Computed values

Compound & Space group & Functional & Remark & Result \\
\hline
La$_3$Bi$_2$Te & C2/m & r2SCAN meta-GGA & - & E$_{form}$ -1.5 eV per atom \\
AuScS$_2$ & R$\bar{3}$m & HSE06 hybrid DFT & - & magnetic moment per atom 0.0 Bohr magnetons per atom \\
Ag$_2$HgSnSe$_2$S$_2$ & C2 & HSE06 hybrid DFT & - & computed energy gap 0.8 eV \\
Zr2MoSi2 & P4/mbm & r2SCAN meta-GGA & - & E$_{form}$ -0.8 eV per atom \\
La$_3$ZnCrS$_7$ & P6$_3$ & r2SCAN meta-GGA & without scattering by spins & κ$_{lat}$ along the a axis at room temperature from the phonon Boltzmann equation in r2SCAN 1.47 W/(m·K); κ$_{lat}$,b (300 K, BTE, r2SCAN) 1.47 W/(m·K); r2SCAN BTE lattice thermal conductivity along c at room temperature 3.19 W/(m·K); lattice contribution to the thermal conductivity at room temperature (directional average, single isotope per element, r2SCAN + BTE) 2.07 W/(m·K); lattice contribution to the thermal conductivity at room temperature, maximized over direction (Boltzmann equation, r2SCAN functional) 3.19 W/(m·K) \\
CaCu$_2$SiTe$_3$S & Cm & r2SCAN+rVV10 & - & E$_{form}$ -0.6 eV per atom \\
Mg$_3$MoO$_6$ & R3 & r2SCAN+rVV10 & - & cell volume per atom 10 Å3/atom \\
Cu$_2$HgGeTe$_2$Se$_2$ & C2 & r2SCAN meta-GGA & - & r2SCAN BTE 4ph share of heat-carrying phonon scattering at room temperature 20.1 %; r2SCAN BTE mean free path Λ$_{50}$ at 50% thermal conductivity accumulation at room temperature 75.3 nm \\
Nb$_3$As & Pm$\bar{3}$n & r2SCAN meta-GGA & - & electrical resistivity of a square nanowire 8 nm wide at room temperature (r2SCAN, with any SOC correction) 94.2 μΩ cm; electron Drude lifetime τ$_D$ at room temperature from r2SCAN, with spin–orbit correction if any 10.2 fs; ρ$_{ph}$(77 K) from Ziman's formula (r2SCAN, with any SOC correction) 8.72 μΩ cm; plasma frequency ω$_p$ (r²SCAN, with any spin-orbit correction) 2.65 eV; r2SCAN phonon-limited temperature coefficient of resistivity α at room temperature with any correction for spin-orbit coupling 0.372 % per K; maximum-to-minimum directional resistivity ratio from r2SCAN with any spin-orbit coupling correction 1.00 \\
Cd6PtO8 & Fm-3m & r2SCAN meta-GGA & - & modulus of elasticity in shear 49 GPa; elastic modulus (E) 130 GPa \\
BaAgIn$_4$ & Cmcm & DFT (PBEsol) & - & magnetic moment per atom 0.0 Bohr magnetons per atom \\
CaCoSiN & P4/nmm & r2SCAN meta-GGA & - & electrical resistivity of a square nanowire 8 nm wide at room temperature (r2SCAN, with any SOC correction) 94.7 μΩ cm; electron Drude lifetime τ$_D$ at room temperature from r2SCAN, with spin–orbit correction if any 23.4 fs; ρ$_{ph}$(77 K) from Ziman's formula (r2SCAN, with any SOC correction) 5.17 μΩ cm; plasma frequency ω$_p$ (r²SCAN, with any spin-orbit correction) 1.95 eV; r2SCAN phonon-limited temperature coefficient of resistivity α at room temperature with any correction for spin-orbit coupling 0.421 % per K; maximum-to-minimum directional resistivity ratio from r2SCAN with any spin-orbit coupling correction 2.86 \\
ZrVO$_4$ & P2/c & Boltzmann equation in r2SCAN+U & - & relative contribution of phonon coherences to the lattice thermal conductivity at room temperature (BTE, r2SCAN+U) 6.00 %; average frequency-normalised phonon broadening at room temperature at the r2SCAN+U level 1.8 % \\
AgCl$_2$ & C2/m & r2SCAN+rVV10 & - & E$_{form}$ -0.6 eV per atom \\
InGa2N3 & Cmc21 & r2SCAN+rVV10 & - & density 6.55 g/cm3; formation energy ΔE$_{cp}$ relative to the most competing phases 10 meV/atom; atomization energy per atom 4.37 eV per atom \\
CoTi$_3$S$_6$ & R$\bar{3}$ & r2SCAN meta-GGA & - & modulus of elasticity in shear 55 GPa; elastic modulus (E) 130 GPa \\